First-principles data

At the r2SCAN+D3(BJ) level, a sheet of Hf3S2Se2Te2 [C2] (1 layer) shows a mean electron mass of 0.37 electron masses. At the r2SCAN+rVV10 level, Zr2HfTaC2N2 [C2/m] (remark: doubtful: it includes the strain energy of another functional's geometry) shows an energy of formation of -1.46 eV per atom. According to HSE06, the neutral point defect V_N (next to 6 Zr) in Zr3HfN2 [P-3m1] (36-atom cell, from the pure elements) (remark: doubtful: it includes the strain energy of another functional's geometry) has a defect formation energy of 3.95 eV. At the r²SCAN level, TlKRb2Br4 [P2/m] shows a lattice constant a of 8.300 Å, a lattice constant b of 4.797 Å and a lattice constant c of 8.323 Å. According to DD-r2SCANH, the point defect As_Ni in barium nickel trioxide [P63mc] (1 in 6) has a theoretical widest gap near the Fermi level of 2.209 eV, a theoretical gap between filled and empty levels of 0.000 eV, a net spin moment of the cell of 1 μB and a largest spin moment on one atom of 0.891 μB. According to HSE06, a (001)-oriented film of Cu3Ni (about 13 Å thick ({10-10} on the underlying hexagonal axes), with Fe for the outermost Cu) has a theoretical band gap of 0.00 eV. According to PBEsol, AlGaSbAs [Cm] has a theoretical band gap of 0.38 eV. At the PBEsol level, the point defect P_N (next to 6 Mo) in Mo6Ti2CN3 [C2] (1 in 9) shows a substitution energy of 2.86 eV.